Calculated properties

1. SnHfZn2O6 in R3: r2SCAN computed VBM–CBM gap 3.35 eV